At the MS0 level, MoCo3 (Pmmn) shows a density of states within about 0.2 eV of the Fermi energy of 0.642 states/eV per atom, a spin polarization ratio near the Fermi energy of -9.87 % and a largest local magnetic moment (spin contribution) of 1.401 μB.
At the HSE06 hybrid DFT level, a strontium-on-barium substitution in BaZn2GeSi (I4mm, No. 107) (1 in every 5 substituted) shows a density of states within about 0.4 eV of the Fermi energy of 0.143 states/eV per atom.
According to WC, BaScSi (P4/nmm, No. 129) has a density of states within about 0.2 eV of the Fermi energy of 1.024 states/eV per atom.
According to r2SCAN+SOC, a neutral native cobalt interstitial in Co2Ga3 (P-3m1, No. 164) (30 atoms/cell) has a density of states within about 0.4 eV of the Fermi energy of 0.664 states/eV per atom.